Q: What does ωB97X-D3(BJ) give for gaseous WCl5(C2H4) (name: pentachloro(ethylene)tungsten)?
A: The minimum center–ligand bond length r(W–Cl) is 2.239 Å, the longest centre–ligand distance r$_{max}$(W–Cl) is 2.317 Å, the W–C distance (center to ligand) is 2.705 Å, the smallest C2H4-W-Cl angle is 79 degrees, the largest C2H4-W-Cl angle is 180 degrees and the θ$_{min}$(Cl–W–Cl) is 90 °.

Q: What does ωB97X-D3(BJ) give for gaseous WCl5(NCMe)⁻ (triplet, anion of: (acetonitrile)pentachlorotungsten)?
A: The minimum center–ligand bond length r(W–Cl) is 2.355 Å, the longest centre–ligand distance r$_{max}$(W–Cl) is 2.365 Å, the r(W-N) is 2.145 Å, the θ$_{min}$(Cl–W–Cl) is 90 °, the maximum bond angle θ(Cl-W-Cl) is 173 ° and the minimum Cl-W-N angle is 86 °.

Task: estimate the ωB97X-D3(BJ) result for gaseous WCl5(C2H4)⁺ (singlet, cation of: pentachloro(ethylene)tungsten).
Answer: minimum center–ligand bond length r(W–Cl) 2.179 Å, longest centre–ligand distance r$_{max}$(W–Cl) 2.247 Å, W–C distance (center to ligand) 2.816 Å, smallest C2H4-W-Cl angle 79 degrees, largest C2H4-W-Cl angle 180 degrees and θ$_{min}$(Cl–W–Cl) 89 °

Task: estimate the PBE0-D3(BJ) result for gaseous WCl5(NHtBu).
Answer: shortest W-Cl bond length (center to ligand) 2.278 Å, longest center-to-ligand W-Cl distance 2.309 Å, R(W-N), central atom-ligand 1.925 Å, intrinsic atomic orbital partial charge on the central tungsten 1.41 e and Bader partial charge on the W centre 2.64 e

Q: What does PBE0-D3(BJ) give for gaseous WCl5(SMe)?
A: The shortest W-Cl bond length (center to ligand) is 2.272 Å, the longest center-to-ligand W-Cl distance is 2.305 Å, the R(W-S), central atom-ligand is 2.333 Å, the intrinsic atomic orbital partial charge on the central tungsten is 1.26 e and the Bader partial charge on the W centre is 2.48 e.